Simulation summary

Formula; Space group; Case; Functional; Ionization potential [eV]
BiSbSeTe2; P21/m, no. 11; two-dimensional crystal, 2 layers; DFT (PBE); 4.89